First-principles data

PBE run on ScLuAl2O6 (space group I-42m) finished: crystallographic density Dx = 6.223 g/cc, mean nearest-neighbour distance = 1.947 Å, cell parameter a = 5.193 Å, c = 7.319 Å, average nearest-neighbor distance at the 12-coordinate Sc site = 2.607 Å
PBEsol run on YGaAlN3 (space group P2_1) finished: crystallographic density Dx = 4.952 g/cc, mean nearest-neighbour distance = 1.956 Å
PBE run on NaHg4As3 (space group P4/mmm) finished: crystallographic density Dx = 8.600 g/cc, mean nearest-neighbour distance = 2.821 Å, cell parameter a = 5.376 Å, c = 7.016 Å, average nearest-neighbor distance at the 16-coordinate Na site = 3.611 Å
PBEsol run on Ga2PSb (space group R3m) finished: crystallographic density Dx = 5.014 g/cc, mean nearest-neighbour distance = 2.431 Å, cell parameter a = 4.084 Å, c = 20.10 Å, average nearest-neighbor distance at the 4-coordinate Ga site = 2.508 Å